Computed values

Sn2CdMg3O8 (C2/m), Nb_Sn, 1 in 4 by hybrid DFT (HSE06) → computed widest DOS gap near the Fermi level E_F 2.026 eV, computed energy gap between occupied and unoccupied states 0.980 eV, cell spin magnetic moment 1 μ_B
L10 RhV, Ru_V, 1 in 16 by r2SCAN+rVV10 (remark: doubtful: the cells may be in different spin or electronic states, so their differences needn't come from the stated change) → substitutional energy 0.12 eV
Al3GaAs3Sb (Amm2) by DFT (PBEsol) → K_0 65 GPa
Pb2MgSSe2 (Imm2), (010) slab, 8.8 Å film by HISS (remark: doubtful: it includes the strain energy of another functional's geometry) → specific surface energy 0.26 J/m2
AlZnZr2, (010)-oriented slab, about 8 Å thick (on the ordered crystal's own axes), with Ga for the outermost Al by hybrid DFT (HSE06) → density of states within about 0.2 eV of the Fermi energy 0.804 states/eV per atom
CsCl-type TlLi, (110) slab, 21.7 Å film by DFT (r2SCAN) (remark: doubtful) → specific surface energy 0.44 J/m2
Hf4SiP (P4/mcc), (101) slab, 10.1 Å film by BLYP → density of states within about 0.2 eV of the Fermi energy 0.613 states/eV per atom
α-BiLi, (110) slab, 7.1 Å film by DFT (PBEsol) → density of states within about 0.2 eV of the Fermi energy 0.464 states/eV per atom